Calculations on RbAg2AsCl8 (P-1) with r2SCAN+rVV10 yield an electrons per atom (filled shells, Rb 4p) of 6.0, a band centre from the Fermi level (filled shells, Rb 4p) of -9.56 eV, an electrons per atom (filled shells, Ag 4d) of 9.6, a band centre from the Fermi level (filled shells, Ag 4d) of -3.16 eV, an electrons per atom (filled shells, As 4s) of 1.8 and a band centre from the Fermi level (filled shells, As 4s) of -10.75 eV.
With r2SCAN+U, we obtain for the strontium manganese fluoride SrMnF6 (#148) an electrons per atom (filled shells, Mn 3d) of 4.6, a band centre from the valence band top (filled shells, Mn 3d) of -3.22 eV, an electrons per atom (filled shells, F 2p) of 5.6 and a band centre from the valence band top (filled shells, F 2p) of -1.70 eV.
Calculations on YAuOSe (#4) with r²SCAN yield an electrons per atom (filled shells, Y 4d) of 1.3, a band centre from the valence band top (filled shells, Y 4d) of -3.89 eV, an electrons per atom (filled shells, Au 5d) of 9.6, a band centre from the valence band top (filled shells, Au 5d) of -3.10 eV, an electrons per atom (filled shells, O 2p) of 4.9 and a band centre from the valence band top (filled shells, O 2p) of -3.89 eV.
With r²SCAN, we obtain for intermetallic Y4RuRh2 (#139) an electrons per atom (filled shells, Y 4d) of 2.0, a band centre from the Fermi level (filled shells, Y 4d) of -2.14 eV, an electrons per atom (filled shells, Ru 4d) of 7.6, a band centre from the Fermi level (filled shells, Ru 4d) of -1.76 eV, an electrons per atom (filled shells, Rh 4d) of 8.4 and a band centre from the Fermi level (filled shells, Rh 4d) of -2.53 eV.